* Pb1 S1 Se1 Zn1 (Pmm2): AM05 calculated Eg 0.47 eV
* Fe1 Mn2 Ni3 (Pmmm), -1% uniaxial strain along [100]: PBEsol cell parameter a 2.408 Å, lattice parameter b 3.583 Å, c-axis lattice parameter 7.300 Å, theoretical density 9.015 g/cm3, avg. NN distance rNN 2.403 Å, shortest Fe–X distance (X in the first shell) 2.408 Å